| Compound | System | Functional | Remark | Result |
|---|---|---|---|---|
| GeS2 (amorphous) | one CO2 molecule | transition-state theory on r2SCAN+rVV10 | not checked against measurements; a learned potential made the glass; may hold only below about 10^5 Pa; uncertain by an order of magnitude or more; a real film may be far more permeable; in some cells the barrier is only a lower bound for its path | median log10 gas permeability over 5 cells (mol·m⁻¹·s⁻¹·Pa⁻¹, dilute limit, 25 °C) -20.9 |
| CaMgSi2O6 (amorphous) | one Ar atom, at one cell's bottleneck, in a ring of 1 Ca, 2 Mg, 3 Si and 6 O atoms, centred 1.12 Å from the nearest atom of the undisturbed glass, closest contact Ar to O 2.60 Å | transition-state theory on r2SCAN+rVV10 | not checked against measurements; a learned potential made the glass; bonds of the glass change; uncertain by an order of magnitude or more; a real film may be far more permeable | cell-specific log10 permeability (mol/(m s Pa), dilute gas, T = 25 °C) -49.4; cell-specific log10 permeability (mol/(m s Pa), dilute gas, T = 200 °C) -36.4; cell-specific log10 permeability (mol/(m s Pa), dilute gas, T = 400 °C) -29.8; cell-specific log10 permeability (mol/(m s Pa), dilute gas, T = 900 °C) -23.1 |